DFT results

compound & space group & case & theory & remark & result \\
\hline
Ti$_{3}$W$_{3}$Al$_{2}$C$_{4}$ & P-3m1, trigonal & substitutional zirconium impurity at the titanium site (6-fold site), 11.1% Zr substitution & DFT-PBE & - & cell parameter a 3.086 Å; lattice constant c 18.65 Å; average of the 6 shortest interatomic distances from the doping site 2.270 Å; relative change in mean atomic volume 1.431 % \\
AgIn & P-6m2, hexagonal & - & DFT-PBE & - & average DOS within approximately ±0.2 eV of the Fermi level 0.282 states/eV per atom; Fermi velocity averaged over the Fermi surface 11.29 10⁵ m/s \\
Zr$_{2}$SnPtS$_{8}$ & C2/m, monoclinic & nanosheet, number of layers: 1 & r²SCAN+D3(BJ) & doubtful & directional harmonic mean hole mass ⟨1/m$_{h}$*⟩⁻¹ 0.420 m₀ \\
AlZn & Pmma, orthorhombic & - & DFT-PBEsol & - & average DOS within approximately ±0.4 eV of the Fermi level 0.360 states/eV per atom; mixing enthalpy (reference states: Al and Zn, both in space group P63/mmc) 65.37 meV/atom \\